Q: What does PBEsol on HSE06 geometries give for Mg on Ti's site next to Mg on Ti's site in rutile TiO2 (space group P42/mnm) (charge -1, spin 1/2, about C1 symmetry, nucleus: O with 1 O at 1.32 Å, 1 Mg at 2.07 Å and 1 Ti at 2.16 Å, with the most spin) (remark: this charge is never the stable one)?
A: The ¹⁷O A_iso is -19.6 MHz, the ¹⁷O anisotropic HFCC A_aniso (A∥ = A_iso + 2A_aniso) is -70.0 MHz and the net spin within the atom's Voronoi cell is 0.415 electrons.

Task: estimate the DFT-HSE06 result for a V_O–H pair near the monoclinic HfO₂(001)/amorphous SiO₂ heterointerface (0.7 Å inside the m-HfO₂ layer, measured from interface 1) (remark: one site in one model; the passivant doesn't stay bonded at the defect; its depth differs with its charge; this method missed its lab check).
Answer: isotropic 177Hf hyperfine splitting constant of the atom bearing the most spin density, in the +2 charge state 290.0 MHz

Task: estimate the DFT-HSE06 result for vacant Ga site near the interface of pseudomorphic Al₀.₅Ga₀.₅N on GaN(0001) (depth 6.2 Å in GaN, interface 1 = Ga-polar (0001) GaN meeting Al₀.₅Ga₀.₅N, 4 N nearest neighbours) (remark: one site in one model; the defect moves or rebonds away from this site; this method missed its lab check).
Answer: ε_vert(+4→+3) − E_VBM(GaN) 1.23 eV, relaxation energy after the vertical transition from charge +4 to +3 1.06 eV, ε_vert(+3→+4) − E_VBM(GaN) -0.64 eV, relaxation energy after the vertical transition from charge +3 to +4 0.82 eV and mass-weighted atomic displacement on charge capture or emission, ΔQ (+4/+3) 2.0 amu^½ Å

Q: What does DFT-r2SCAN give for an unsupported (100) film with a thickness of 1.1 nm, made of CoSi (space group #198) (20 atomic layers thick, Co/Si termination on both sides, each cut 0.87 Å above the adjacent Co/Si layer, ordered Cl adsorption on the top side at a coverage of 5.2 atoms/nm²) (remark: not checked against measurements; magnetic here, unlike the bulk, perhaps spuriously)?
A: The chlorine adsorption energy ΔE_ads per adatom (referenced to ½ Cl₂, negative if favorable, without zero-point correction) is -2.00 eV.

Task: estimate the DFT-r2SCAN result for a single interstitial Rh atom in a-ZrO₂ (charge q = +3, E_F − E_VBM = E_g/2, mean of the per-cell minimum-energy sites) (remark: not checked against measurements; a learned potential made the glass).
Answer: solution energy relative to bulk Rh 1.79 eV and solution energy relative to a free rhodium atom -3.62 eV

Task: estimate the PBEsol on r2SCAN geometries result for Y on Ta's site in amorphous Ru37Ta37N26 (mean over sites) (remark: not checked against measurements; a learned potential made the glass; only 2 sites gave a value).
Answer: substitutional formation energy referenced to bulk Y and bulk Ta -0.02 eV

Task: estimate the DFT-PBEsol result for the palladium impurity atom on the (111) facet of Cu (space group #225) (unreconstructed vicinal (557), A-type steps, 12.4 Å terraces, Pd substituting for a step-edge Cu atom, one per 7.6 Å of step length).
Answer: height relative to the unrelaxed step edge -0.02 Å, lateral distance from the unrelaxed step edge (positive towards the lower terrace) -0.02 Å and minimum Pd-Cu distance 2.54 Å

Task: estimate the HSE06 (relaxed in HSE06) + transition-state theory with r2SCAN prefactors result for oxygen vacancy in amorphous In–Ga–Zn–O (In:Ga:Zn = 3:2:1) (mean over samples) (remark: a learned potential made the glass; not checked against measurements).
Answer: log10(D [cm²/s]) (q = +2, T = 100 °C) -19.8

Q: What does r2SCAN+rVV10 give for the band of the rock of CH3 bonded to Si (mixed with the antisymmetric Si-C stretch of CH3 bonded to Si; the 3rd highest in wavenumber of 3 such; one mode per cell) at the reacting site after the step SiMe2(NMe2)2 → SiMe2(NMe2)* + NMe2* on m-HfO₂(-111) surface without adsorbates (lateral cell size 1.3 nm²) (remark: such values missed their lab check in r2SCAN+rVV10; the product may have lower forms)?
A: The band position (harmonic approximation) is 684 cm-1 and the ω_harm (D in place of H) is 546 cm-1.

Q: What does PBEsol ΔSCF on r2SCAN+rVV10 geometries give for an In atom (in a molecule with no bond to the surface; bonded to 3 C) of intact adsorbed InMe3 on Ru(0001) fully covered with fcc-site H (surface coverage 0.99 nm⁻²) (remark: its lab check passed, but had no case like this; its calibration, in a metal, may not carry over; a charge-transfer final state, so the main line may lie higher)?
A: The In 3d5/2 core-level binding energy (CLBE, Fermi-level reference, aligned to one measured peak) is 443.44 eV.

Q: What does TASK on r2SCAN geometries give for Zn2SnO4 (P4122) with W on 12.5% of the Zn sites (3.1×10²¹ cm⁻³) (periodic array of neutral dopants, site beside 6 O, at the undoped r2SCAN lattice, site symmetry 2, no spin-orbit coupling) (remark: not checked against measurements)?
A: The magnetic moment per impurity atom is 3.03 μ_B, the local magnetization on W is 2.39 μ_B and the magnetic moment on the neighbours of W is 0.04 μ_B.

Task: estimate the HSE06 on r2SCAN geometries result for an H atom (of a hydroxyl; nearest O at 0.999 and 1.65 Å; its O has Ga at 1.89 Å (which has 4 O), Ga at 2.15 Å (5 O)) at interstitial H (charge +1; as a hydroxyl; nearest metals Ga at 2.4 Å, Zn at 2.6 Å, Zn at 2.6 Å, Ga at 2.6 Å and Zn at 2.7 Å) in amorphous GaZnO_x (Ga/Zn = 1/1) (remark: such values missed their lab check, which had only other elements; a learned potential made the glass).
Answer: ²H NMR quadrupolar coupling parameter C_Q 0.194 MHz and η_Q 0.13

Q: What does PBEsol ΔSCF on r2SCAN+rVV10 geometries give for a surface O atom (bonded to 2 Ta, and to Al of the adsorbate; 2.2 Å below the adsorbate-free surface's top heavy atom) beside the adsorbed product of the step O-H* + O-AlMeCl* → (O)2AlCl* + CH4 (earlier: AlMe2Cl monomer binds at O-H and loses Me as CH4) on a-Ta₂O₅ (4.7 OH/nm²) (surface coverage 0.79 nm⁻²) (remark: its lab check passed, but had no case like this; one small patch, and a learned potential made the glass; the surface is metastable, as it has a lower form; the product may have lower forms)?
A: The BE(O 1s) relative to E_vac of the surface prior to adsorption (single-line experimental calibration) is 535.28 eV and the ΔBE(O 1s) vs. the substrate peak is -0.06 eV.

Q: What does PBE0-D3(BJ)//ωB97X-D3(BJ) give for gaseous GaCl2(NiPr2) (name: dichloro(diisopropylamido)gallium)?
A: The ionisation energy (vertical) is 8.24 eV.

Task: estimate the LAK with a full core hole on r2SCAN geometries result for an O atom (neighbours Ga at 1.95 Å (which has 4 O), Ga at 1.95 Å (4 O), In at 2.25 Å (5 O), Zn at 2.32 Å (4 O); 1.58 Å from the defect) at an O vacancy (charge +2; the missing O was bonded to 1 In, 1 Ga and 1 Zn; nearest metals Ga at 1.9 Å, Zn at 2.1 Å, In at 3.0 Å, In at 3.1 Å and In at 3.4 Å) in amorphous In-Ga-Zn oxide (In:Ga:Zn = 1:2:1) (1 eV broadening, energy scale calibrated to ZnO's measured peak) (remark: not checked against measurements; a learned potential made the glass; the structure isn't a minimum in HSE06; includes a lasting rearrangement of the glass).
Answer: O K-edge absorption intensity at the top of peak 1 of 3 (as a cross section) 1.20 Mb, σ_abs at O K-edge peak 2 of 3 0.80 Mb and O K-edge NEXAFS cross section at the 3rd of 3 maxima 0.43 Mb

Q: What does collision-limit rate theory on ωB97M-V//ωB97X-D3(BJ) give for gas-phase protolytic ligand exchange between ScBr₃ and (CH₃)₂NNH₂ forming Sc(CH₃N(CH₃)NH)Br₂ and HBr (remark: this method missed its lab check on rates; no saddle was found, and the real rate may be far lower; the pair may be trapped as a complex)?
A: The base-10 logarithm of an upper bound on the probability of reaction per collision (100 °C, high-pressure limit) is -2.0, the base-10 logarithm of an upper bound on the probability of reaction per collision (200 °C, high-pressure limit) is -1.8, the base-10 logarithm of an upper bound on the probability of reaction per collision (300 °C, high-pressure limit) is -1.7 and the base-10 logarithm of an upper bound on the probability of reaction per collision (400 °C, high-pressure limit) is -1.6.

Task: estimate the rev-vdW-DF2 result for an ordered monolayer of the phosphonic acid C12H27O3P (R-PO(OH)2 → RPO3H* + H*, R = dodecyl, H* on a surface anion) on bare tetragonal SrTiO3(001), TiO2-ended (4.95 molecules/nm², 3 per cell) (remark: this kind of calculation missed its lab check; such changes were mostly too negative; a proton has passed between the heads, so the equation gives their average form).
Answer: coating-induced vacuum level shift without band bending -0.77 eV

Q: What does optB88-vdW//rev-vdW-DF2 give for the reaction Co(iPr-amd)2(g) + 2/3 Si3H8(g) → CoSi2(s) + 4 CH3CCH(g) + 2 CH3CN(g) + 26/3 H2(g) + N2(g) (iPr-amd: N,N'-diisopropylacetamidinate) (remark: this method missed its lab check, putting depositions too far uphill)?
A: The ΔE_rxn (electronic) is 10.74 eV, the reaction Gibbs energy at 200 °C with all gaseous species at partial pressures of 1 bar is -0.84 eV, the reaction Gibbs energy at 300 °C with all gaseous species at partial pressures of 1 bar is -2.83 eV and the reaction Gibbs energy at 400 °C with all gaseous species at partial pressures of 1 bar is -4.83 eV.

Task: estimate the DFT-HSE06 result for a Re-for-Si substitution in zinc-blende SiGe (an ordered alloy, charge +1, spin 1, about Td symmetry, nucleus: Re with 4 Ge at 2.46 Å, part of the defect and with the most spin) (remark: transition-metal guests' couplings missed their lab check; a mean over unlike nuclei or directions; the orbital term is left out, and may be large).
Answer: anisotropic ¹⁸⁷Re hyperfine constant b (A∥ = a + 2b) 0.00 MHz

Q: What does DFT-HSE06 give for the complex formed by a N-for-O substitution and a vacancy on the O sublattice in ZrSiO₄ (space group #141) (charge +2, spin 1/2, about Cs symmetry, nucleus: O with 1 Si at 1.63 Å and 2 Zr at 2.10 to 2.37 Å, 2.94 Å from the atom with the most spin, mean of 2 alike)?
A: The ¹⁷O A_iso is -4.75 MHz, the ¹⁷O anisotropic HFCC A_aniso (A∥ = A_iso + 2A_aniso) is -2.45 MHz, the C_Q(¹⁷O) is -2.79 MHz, the quadrupolar asymmetry parameter η_Q is 0.83, the net spin within the atom's Voronoi cell is 0.013 electrons and the local s-channel spin population (PAW-sphere projection) is 0.001 electrons.

Q: What does r2SCAN on HSE06 geometries give for the complex formed by a Ga-for-Hf substitution and an interstitial H atom in ZrHfO₄ (space group #7) (polar orthorhombic phase, Hf and Zr in alternate (001) planes, charge -1, spin 1/2, about C1 symmetry, nucleus: O with 1 Hf at 1.98 Å and 1 Zr at 2.04 Å, 2.47 Å from the atom with the most spin) (remark: this charge is never the stable one; in a test radical the isotropic part was over 25% off the all-electron value)?
A: The ¹⁷O A_iso is -45.3 MHz and the ¹⁷O anisotropic HFCC A_aniso (A∥ = A_iso + 2A_aniso) is -5.52 MHz.

Q: What does DFT-r2SCAN give for an In-for-Si substitution in TiSi₂ (space group #63) (lowest-energy inequivalent site) (remark: not checked against measurements)?
A: The solution energy of In relative to bulk In and bulk Si is 1.22 eV.

Q: What does transition-state theory on RPBE-D3(0) on r2SCAN+rVV10 geometries give for the system of one P atom and an unsupported 1H-WS₂ monolayer with one vacant S site in its upper face (remark: not checked against measurements; bonds of the sheet break open; new bonds form within the sheet; a lower path may be missing; the atom probably desorbs more easily than it passes; rough, by a factor of ten or more; no tunnelling)?
A: The log₁₀ of the TST rate in s⁻¹ for crossing the sheet, starting where a guest arriving from above lands, 25 °C is -98.8 and the log₁₀ of the TST rate in s⁻¹ for crossing the sheet, starting where a guest arriving from above lands, 400 °C is -36.7.

Task: estimate the DFT (LDA) result for polar Pca2₁ Hf₀.₅Zr₀.₅O₂ with cation-site fractions of 12.5% La and 6.25% W (fully relaxed, one Hf₁₃Zr₁₃La₄W₂O₆₄ SQS, uniform switching through the tetragonal P4_2/nmc structure) (remark: not checked against measurements).
Answer: energy barrier to polarisation reversal, ΔE_b 15.5 meV per formula unit, end-point energy difference of the switching path (final minus initial) at fixed dopant arrangement -0.9 meV per formula unit and P_s = ΔP/2 along the c axis 47.7 μC/cm2

Task: estimate the DFT-PBEsol result for the band of the rock of CH3 bonded to Si (mixed with the antisymmetric Si-C stretch of CH3 bonded to Si; the 2nd highest in wavenumber of 3 such; 2 modes per cell) at the reacting site before the step O-SiMe3* + SiH2(NEt2)2 → O-SiH2(NEt2)* + SiMe3(NEt2) (earlier: SiMe3(NMe2) binds at O-H and loses NMe2 as HNMe2) on α-cristobalite SiO₂(101) slab bearing 4.9 single silanols (≡Si-OH) per square nanometer of surface (lateral cell size 1.6 nm²) (remark: not checked against measurements).
Answer: IR intensity per cell with the field normal to the surface 0.1 km/mol

Q: What does DFT-r2SCAN give for Ni_i at the Ga core of the vacancy-type Frank partial in GaAs (space group #216) ((111) stacking fault bounded by a 1/3⟨111⟩ partial running along ⟨110⟩, minimum-energy core found, linear defect density 1 per 16.0 Å)?
A: The shortest bond length of Ni at the dislocation core in the +1 charge state is 2.35 Å, the q_Löwdin(Ni) at the dislocation core, defect charge q = +1 is 0.60 e, the Hirshfeld magnetic moment of Ni at the dislocation core in charge state +1 is 0.39 μ_B, the distance r from the core center, most stable site, charge state +1 is 1.7 Å and the excess Voronoi volume of its most stable site in the clean dislocation core, for charge state +1 is 1.8 %.

Task: estimate the HSE06 ΔSCF on r2SCAN geometries result for the nearest metal to an H on metal at interstitial H (charge -1) in amorphous GaZnO_x (Ga/Zn = 5/1) (remark: not checked against measurements; a learned potential made the glass; without the cell's charged background, about 0.2 eV higher per unit of positive charge; some sites include a lasting rearrangement of the glass; most sites probably have a lower form).
Answer: average Ga 2p chemical shift at 26 gallium sites from the mean gallium binding energy in the defect-free film -0.24 eV, min. ΔBE(Ga 2p) (26 Ga sites, vs. mean Ga BE of the defect-free film) -0.77 eV, Ga 2p core-level binding energy shift relative to the Ga average in the defect-free film (maximum over 26 sites where the atom is Ga) 0.30 eV, Ga 2p XPS binding energy shift from the gallium average of the defect-free film, mean of the 11 sites coordinated to 3 O and 1 H -0.03 eV, Ga 2p XPS binding energy shift from the gallium average of the defect-free film, mean of the 13 sites coordinated to 4 O and 1 H -0.37 eV and average Zn 2p chemical shift at 6 zinc sites from the mean zinc binding energy in the defect-free film 0.03 eV

Task: estimate the optB88-vdW//rev-vdW-DF2 result for the reaction Ni(CH2CHCH2)(Cp)* → Ni(CH2CHCH)(Cp)* + H* on Ni/Si-terminated NiSi(111) precovered with 2.6 H per nm² (simulation cell of 1.16 nm² in the surface plane) (remark: the same calculation in rev-vdW-DF2 missed its lab check on clean surfaces' barriers; the surface itself rearranges; the layer rearranges into a higher form than its reference, and a lower one may exist).
Answer: transition-state energy relative to the gas-phase reactant -0.05 eV and coverage-induced shift of the transition-state energy from its clean-surface value, both relative to the gas phase 0.59 eV

Task: estimate the r2SCAN-D4/SMD//B3LYP-D4 result for silicon oxidation by aqueous H₂O₂ in the cluster approximation (Si-Si bond of SiF₃-SiH₂SiH₃) (3 extra explicit H2O, [etchant] = 1 M, multistep oxidation pathway) (remark: this method missed its lab check).
Answer: Gibbs energy change ΔG for forming the prereaction complex from the separated reactants at 25 °C 24.9 kJ mol⁻¹, ΔG_TS1 relative to the sum of the isolated reactants (Si–O bond making, T = 25 °C) 25.2 kJ mol⁻¹, free energy of intermediate 1 (adduct) at 25 °C with respect to the separated reactants 19.2 kJ mol⁻¹, relative Gibbs energy of the adduct INT2 (25 °C, separated reactants as zero) 15.5 kJ mol⁻¹, ΔG of TS3 relative to separated reactants (Si–O formation, Si–Si and O–O scission, H transfer, 25 °C) 9.8 kJ mol⁻¹ and free energy of the product complex with respect to the isolated reactants at 25 °C -514.0 kJ mol⁻¹

Q: What does DFT-PBEsol give for substitutional Sn–V_Al pair diffusion along the Σ3 (111)[1-10] symmetric tilt grain boundary in CsCl-type IrAl (remark: not checked against measurements)?
A: The ΔE_seg (reference: same defect in bulk IrAl, negative = segregation favored) is -0.37 eV.

Task: estimate the DFT-r2SCAN result for an O atom (bonded to 1 In, 1 Ga and 2 Zn; to 1 In, 1 Ga and 1 Zn without the defect; 2.68 Å from the defect) at an O vacancy (charge 0; the missing O was bonded to 1 In and 2 Ga; nearest metals Ga at 1.1 Å, Ga at 1.7 Å, In at 2.6 Å, In at 3.0 Å and Zn at 3.3 Å) in amorphous In-Ga-Zn oxide (In:Ga:Zn = 2:1:1) (remark: such values missed their lab check; a learned potential made the glass).
Answer: nuclear quadrupole coupling constant C_Q of ¹⁷O 2.93 MHz and η_Q 0.43

Task: estimate the r2SCAN+rVV10 result for a shorted capacitor of wurtzite Al0.67Sc0.33N (0001) on Pt(111) and under Hf-ended HfN(111) (8 cation planes thick, ordered alloy with zigzag chains of the rarer cation, fcc Pt and rock-salt HfN strained to fit the film, abrupt single-domain model, at the bottom electrode) (remark: this method missed its lab check; includes any change in the interface's bonding).
Answer: ΔΦ_B for electrons (P away from electrode − P toward electrode) -0.60 eV and effective screening length of the electrodes -0.025 Å